r²SCAN predicts that a free-standing 1.72 nm thick (111) film of ZrN (space group Fm-3m) (13 atomic layers, both faces Zr-terminated) (remark: this method missed its lab check on elements' work functions; magnetic here, unlike the bulk, perhaps spuriously) has a work function of 4.25 eV.

rev-vdW-DF2 gives a Cp overlayer on the (110) face of molybdenum (1.75 nm² surface supercell) a surface work function at 2.3 adsorbates/nm² of 3.47 eV, an average Bader charge per adsorbate at a coverage of 2.3 nm⁻² of -1.05 e, a surface work function at 2.9 adsorbates/nm² of 3.50 eV, an average Bader charge per adsorbate at a coverage of 2.9 nm⁻² of -1.06 e, a surface work function at 3.4 adsorbates/nm² of 3.52 eV and an average Bader charge per adsorbate at a coverage of 3.4 nm⁻² of -1.08 e.

rev-vdW-DF2 gives SiH₃-covered Si-terminated NiSi₂(111) (1.15 nm² surface supercell) a surface work function at 0.9 adsorbates/nm² of 4.71 eV, an average Bader charge per adsorbate at a coverage of 0.9 nm⁻² of 0.10 e, a surface work function at 2.6 adsorbates/nm² of 4.65 eV, an average Bader charge per adsorbate at a coverage of 2.6 nm⁻² of 0.10 e, a surface work function at 4.3 adsorbates/nm² of 4.71 eV and an average Bader charge per adsorbate at a coverage of 4.3 nm⁻² of 0.09 e.

rev-vdW-DF2 predicts that an adlayer of iPr-amd on Cu(111) (1.41 nm² cell, iPr-amd: N,N'-diisopropylacetamidinate) (remark: the surface itself rearranges; at best metastable in rev-vdW-DF2; a forced packing, past saturation) has a surface work function at 2.8 adsorbates/nm² of 3.13 eV and an average Bader charge per adsorbate at a coverage of 2.8 nm⁻² of -0.53 e.